DFT (LDA) predicts that Ag1 O2 Y1 [R-3m] has a K_0 of 124 GPa. SevenNet-l3i5 (machine-learned potential) gives Al1 Ca1 Cu2 [R-3m] a K_0 of 57 GPa.